- InTiNbO6 (P42nm): evGW0 calculated band-gap energy 3.99 eV